First-principles data

compound & space group & case & method & remark & result \\
\hline
BaIr$_4$Ge$_6$ & No. 121 & neutral V$_{Ir}$, supercell size: 33 atoms & PBEsol & - & DOS near E$_F$ (about ±0.4 eV) 0.283 states/eV per atom \\
LaNi$_6$Ge$_4$ & No. 187 & neutral N$_{i}$, supercell size: 33 atoms & HISS & - & DOS near E$_F$ (about ±0.4 eV) 0.370 states/eV per atom \\
YbPb(101) surface & No. 123 & t$_{film}$ = 11.0 Å & r2SCAN+D3(BJ) & doubtful: it includes the strain energy of another functional's geometry & specific surface energy 0.8 J/m2 \\
Sn$_2$Si$_7$C(11$\bar{2}$0) surface & No. 160 & t$_{film}$ = 5.8 Å & SOGGA & - & work function Φ 4.7 eV \\
UAs & Pm-3m & - & MS1 & - & net magnetic moment μ 1.4 μB per atom \\
HfNb$_2$Si$_2$ & No. 127 & - & SG4 & - & DOS near E$_F$ (about ±0.2 eV) 0.222 states/eV per atom \\
ScInGa2N4 & C2/m & neutral Ga-on-Sc antisite, 32-atom cell, from the pure elements & LDA & doubtful: it includes the strain energy of another functional's geometry & formation energy E$_f$ 4.1 eV \\
CsInBr$_3$ & No. 2 & - & PET-OMAD-S (machine-learned potential) & - & bulk modulus B$_0$ 9 GPa \\